Simulation summary

Calculations on LiZnSi (P63/mmc) with r2SCAN meta-GGA yield a cell volume per atom of 15.2 Å3/atom.
With r2SCAN meta-GGA, we obtain for Zr3FeH8 (Pm-3m) a cell volume per atom of 8.5 Å3/atom.